Compound & Case & Method & Remark & Lowest of the three Si normal-mode frequencies in a rigid host [cm⁻¹] & Vibrational wavenumber of Si in the frozen host (intermediate mode of three) [cm⁻¹] & Si local vibrational mode (LVM) frequency, highest of three, host frozen [cm⁻¹] \\
\hline
atomic Si on the Al-terminated γ-TiAl(110) surface & indices of the four-atom cell, 1.5 Si atoms/nm², most stable site & rev-vdW-DF2 & metastable, as a structure with a displaced host atom lies lower & 65 & 216 & 264 \\